First-principles data

The (102) surface of MgCdZn2Te4 [I-4] was studied in r2SCAN+rVV10, where its surface energy equals 0.42 J/m². Within r2SCAN+U, Sr16SnV7O32 (strontium tin vanadium oxide) [P-1, triclinic] is found to have a largest atomic moment of 0.77 μB, a magnetisation of 0.00 T and a lead of parallel spins over the best other order of -7 meV per magnetic atom. The (201) surface of perovskite YTiO3 [Pnma, orthorhombic] was studied in r2SCAN meta-GGA (remark: may be polar), where its surface energy equals 1.53 J/m². Within r2SCAN meta-GGA, the (011) surface of La5RhSb2 [Pnma] (remark: on (011)) is found to have a barrier to splitting gaseous H2O in r2SCAN of 0.00 eV. The (100) surface of Ho3AlC3 (holmium aluminum carbide) [Pnma, orthorhombic] was studied in r2SCAN+D4, where its surface energy equals 1.27 J/m². Within r2SCAN meta-GGA, Sr2CaP2 (strontium calcium phosphide) [Cmc2_1, orthorhombic] is found to have an electronic permittivity by r2SCAN of 6.35. In the lab, Ga2O3 (C2/m) shows a band gap of 4.9 eV (direct). Within HSE06 hybrid DFT, Ga2O3 [Pbcn] is found to have a computed band gap of 4.30 eV. the Hf-Ru-Cu compound Hf4RuCu [F-43m, cubic] was studied in r2SCAN meta-GGA, where its bulk modulus equals 143 GPa.